monoclinic PbSn3O4 [Cm, No. 8] by rev-vdW-DF2 => D_calc 7.159 g/cm³, avg. NN distance rNN 2.169 angstrom, unit-cell edge length a 5.122 angstrom, lattice constant b 4.713 angstrom, c-axis lattice parameter 12.06 angstrom, ∠(a, c) of the conventional cell 91.48 °
trigonal Ge5C3 [P3m1, No. 156] by GFN1-xTB (tight binding) => density of electronic states g(E) within roughly 0.2 eV on either side of the Fermi level 0.238 states/eV per atom, G_VRH 23.71 GPa, isotropic Young's modulus in the Voigt–Reuss–Hill (VRH) scheme 64.13 GPa, C11 202.2 GPa, C12 112.7 GPa, C13 18.24 GPa